Compound, Symmetry, Functional, Remark, Computed band gap [eV]
Al4SSe5, "C2/m, #12", PBEsol, doubtful: the gap is so narrow that the bands may be crossed or inverted, 0.1